alpha-Al2O3 [R-3c], C replacing O, charge +3, spin 1/2, about C1 symmetry, nucleus: Al with 5 O at 1.76 to 2.07 Å and 1 C at 2.16 Å, 2.16 Å from the atom with the most spin | HSE06 (remark: the sign means little, as η is near 1) | e²qQ/h of ²⁷Al: 5.61 MHz | η: 0.90
2H-AlN, native N interstitial, charge -2, spin 1/2, about Cs symmetry, nucleus: Al with 5 N at 1.92 to 2.06 Å, 1.97 Å from the atom with the most spin | HSE06 (remark: this charge is never the stable one; the sign means little, as η is near 1) | e²qQ/h of ²⁷Al: 0.79 MHz | η: 0.92